At the LAK on r2SCAN geometries level, an O atom (neighbours Ga at 1.85 Å (which has 3 O), In at 2.09 Å (4 O), In at 2.10 Å (6 O); 2.98 Å from the defect) at an O vacancy (charge +1; the missing O was bonded to 1 In, 1 Ga and 1 Zn; nearest metals Ga at 1.9 Å, Zn at 2.1 Å, Zn at 2.6 Å, In at 3.0 Å and Ga at 3.7 Å) in amorphous phase of In-Ga-Zn-O with 2:1:2 cation stoichiometry (remark: a learned potential made the glass; this form is never the stable one in HSE06) shows a s contribution to the local spin moment in the PAW sphere of 0.007 electrons and a p-orbital spin population in the atom's PAW sphere of 0.059 electrons.
At the HSE06 on r2SCAN geometries level, an O atom (neighbours Ga at 1.87 Å (which has 4 O), Ga at 1.87 Å (4 O), Ga at 1.89 Å (4 O); 2.83 Å from the defect) at an O vacancy holding one H (charge 0; as H on metal; the missing O was bonded to 3 Ga; nearest metals Ga at 1.7 Å, Ga at 1.8 Å, Ga at 2.0 Å, Ga at 3.2 Å and Ga at 3.5 Å) in a-Ga-Zn-O (cation ratio Ga:Zn = 5:1) (remark: a learned potential made the glass; this form is never the stable one in HSE06) shows a s contribution to the local spin moment in the PAW sphere of 0.008 electrons and a p-orbital spin population in the atom's PAW sphere of 0.035 electrons.
According to HSE06 on r2SCAN geometries, a Ga atom (neighbours O at 1.82, 1.83, 1.84 and 1.86 Å; nearest metal Ga at 3.04 Å; 2.51 Å from the defect) at interstitial H (charge 0; as H on metal; nearest metals Zn at 1.7 Å, In at 2.4 Å, Ga at 2.5 Å, Ga at 2.6 Å and In at 3.0 Å) in InGaZnO4 quenched into the amorphous state at 3 K ps⁻¹ (remark: a learned potential made the glass; this form is never the stable one in HSE06) has a s contribution to the local spin moment in the PAW sphere of -0.001 electrons, a p-orbital spin population in the atom's PAW sphere of -0.003 electrons and an on-site d spin population (PAW sphere) of -0.001 electrons.
According to LAK on r2SCAN geometries, an In atom (neighbours O at 2.01, 2.04, 2.16, 2.17 and 2.38 Å; nearest metal Ga at 3.00 Å; 2.17 Å from the defect) at an O vacancy (charge +1; the missing O was bonded to 1 In and 2 Ga; nearest metals Ga at 1.8 Å, Ga at 1.9 Å, In at 2.2 Å, Ga at 3.0 Å and Ga at 3.2 Å) in amorphous phase of In-Ga-Zn-O with 1:4:1 cation stoichiometry (remark: a learned potential made the glass; this form is never the stable one in HSE06) has a s contribution to the local spin moment in the PAW sphere of 0.003 electrons, a p-orbital spin population in the atom's PAW sphere of 0.002 electrons and an on-site d spin population (PAW sphere) of 0.004 electrons.